Computed values

Formula & Symmetry & Case & Functional & Remark & Result \\
\hline
Ir$_{6}$Al$_{2}$B & Fm-3m, #225 & (111) face, 9.1 Å thick film & vdW-DF-cx & - & vacuum work function 5.1 eV \\
Mg$_{2}$SeI$_{2}$ & P-3m1, #164 & - & DFT-r2SCAN & - & effective mass of electrons 0.39 m_e \\
TaFeAs & Pnma, #62 & Ta-site Mo, on 1 of 8 sublattice sites & DFT-r2SCAN & - & substitutional energy 0.9 eV \\
TlSe-type TlS & - & Tl-site Ge (4-fold site), on 1 of 16 sublattice sites & DFT-PBEsol & - & substitutional energy -0.5 eV \\
Mg$_{2}$CdZnTe$_{4}$ & Amm2, #38 & Cd-site Cu, on 1 of 4 sublattice sites & PET-OMat-S (machine-learned potential) & - & substitutional energy 1.0 eV \\
WMo$_{3}$S$_{4}$Te$_{4}$ & P-6m2, #187 & neutral missing Mo atom (next to 6 Te), pure-element reservoirs, 48-atom supercell & r2SCAN+rVV10 & doubtful & defect formation energy 2.8 eV \\
ordered Pt$_{3}$Ge$_{1.5}$Si$_{0.5}$ & C2/m, #12 & - & DFT-PBEsol & - & average DOS within approximately ±0.4 eV of the Fermi level 0.355 states/eV per atom \\
Ba2In2Bi2P & C2/m & (010) surface, 6.5 Å film & DFT-HSE06 & - & vacuum work function 3.7 eV \\
Hf3ZrSb2As2 & P3m1 & neutral Hf-on-Zr antisite, 32-atom cell & DFT-r2SCAN & - & mean radial shift ⟨Δr⟩ of the defect's first neighbours (negative if inward) -0.017 angstrom; maximum change in position of a host atom 0.022 angstrom \\
GaAl$_{3}$N$_{3}$P & Cm, #8 & Ga-site Si, on 1 of 4 sublattice sites & mBEEF & doubtful: it includes the strain energy of another functional's geometry & substitutional energy 1.3 eV \\
Pt2Zn3Sn2 & P63/mmc & neutral Pt-on-Zn antisite (9-fold site), 42-atom cell & DFT-r2SCAN & - & average DOS within approximately ±0.4 eV of the Fermi level 0.272 states/eV per atom \\
TiAl3-type Pd3In & I4/mmm & Sn substituting for In, 1 in 8 & DFT (LDA) & doubtful: it includes the strain energy of another functional's geometry & substitutional energy -0.2 eV \\
LaAg2Si2 & I4/mmm & - & SCAN+rVV10 & - & average DOS within approximately ±0.2 eV of the Fermi level 0.241 states/eV per atom \\
L10 TaIr & - & (110) face, 10.1 Å thick film & optB86b-vdW & doubtful: it includes the strain energy of another functional's geometry & γ$_{surf}$ 3.3 J/m² \\
Sc$_{3}$In$_{2}$AlN$_{6}$ & P2/m, #10 & In-site Si, on 1 of 4 sublattice sites & DFT-HSE06 & doubtful: it includes the strain energy of another functional's geometry & substitutional energy -0.5 eV \\
B2 NiAl & - & Ni-site Cd, on 1 of 16 sublattice sites & BEEF-vdW & - & average DOS within approximately ±0.4 eV of the Fermi level 0.416 states/eV per atom \\
SiTe & P-3m1, #164 & - & r2SCAN+rVV10 & - & a-axis length 3.860 angstrom; lattice constant c 23.94 angstrom; ρ 5.022 g/cc; mean NN distance 2.673 angstrom; mean interlayer spacing ⟨d⟩ 7.980 angstrom \\
Pb$_{3}$S$_{2}$I$_{2}$ & C2/m, #12 & - & DFT-HSE06 & - & computed VBM–CBM gap 2.1 eV \\
Ga$_{3}$NAs$_{2}$ & C222$_{1}$, #20 & neutral missing N atom, 24-atom simulation cell & DFT-r2SCAN & - & mean radial shift ⟨Δr⟩ of the defect's first neighbours (negative if inward) -0.053 angstrom; maximum change in position of a host atom 0.349 angstrom \\
orthorhombic SrNbO$_{3}$ & - & (100) face, 5.7 Å thick film & DFT-PBEsol & - & vacuum work function 2.5 eV \\
Ti$_{3}$WIr$_{2}$ & P4/mmm, #123 & - & DFT-r2SCAN & - & formation energy -0.7 eV/atom \\
double perovskite LiLa$_{2}$ReO$_{6}$ & - & (010) face, 8.5 Å thick film & DFT-r2SCAN & doubtful: differences from other cells or methods may come from unequal k-meshes, smearings or other settings & largest on-site spin moment 1.049 Bohr magnetons \\
VIr$_{2}$ & I4$_{1}$/amd, #141 & - & DFT-r2SCAN & - & average DOS within approximately ±0.4 eV of the Fermi level 0.699 states/eV per atom; spin polarization near the Fermi level 27.42 %; largest on-site spin moment 0.504 Bohr magnetons \\
TaNbW$_{2}$C$_{3}$ & R3m, #160 & - & HISS & - & average DOS within approximately ±0.4 eV of the Fermi level 0.343 states/eV per atom \\
Sb$_{2}$S$_{2}$Te & R-3m, #166 & - & r2SCAN+D4 & - & harmonic average of the effective mass of holes over crystal directions 0.447 m_e \\
Fe4PtPd & F-43m & - & MACE-MPA-0 (machine-learned potential) & - & formation energy 0.0 eV/atom \\
In$_{5}$NAs$_{3}$Sb & Cm, #8 & - & PET-OMAD-S (machine-learned potential) & - & arithmetic mean of the Voigt and Reuss shear moduli 24.56 GPa; isotropic Young's modulus in the Voigt–Reuss–Hill (VRH) scheme 64.50 GPa; ω$_{max}$(Γ) of the simulation cell 484.5 cm-1; Voigt-Reuss-Hill Poisson ratio ν$_{VRH}$ 0.313; estimated Vickers hardness (empirical correlation) 3.708 GPa; longitudinal sound speed in the polycrystalline material 3.905 km s⁻¹ \\
Sc$_{4}$RhNi$_{2}$ & R-3m, #166 & (0001) face, 14.4 Å thick film & DFT-r2SCAN & - & mean NN distance 2.681 angstrom; slab thickness between the outermost nuclei 12.68 angstrom; min. internuclear distance 2.657 angstrom \\
Sr$_{3}$Cu$_{2}$Ge$_{3}$ & Cmcm, #63 & (001) face, 7.9 Å thick film & DFT-r2SCAN & - & γ$_{surf}$ 1.0 J/m² \\
KYSiSe$_{4}$ & P2$_{1}$, #4 & - & DFT-HSE06 & - & computed VBM–CBM gap 3.2 eV \\
Hf$_{2}$TaSe$_{4}$Te$_{2}$ & C2/m, #12 & two-dimensional (2D) nanosheet, 2-layer stack & DFT-r2SCAN & - & vacuum work function 4.8 eV \\
ordered Ga$_{0.4}$Al$_{0.6}$N & I-4m2, #119 & neutral missing N atom (next to 4 Ga), 50-atom simulation cell & LC-ωPBE & - & computed energy gap between occupied and unoccupied states 5.880 eV; net μ$_{spin}$ per cell 1 Bohr magnetons; largest on-site spin moment 0.043 Bohr magnetons \\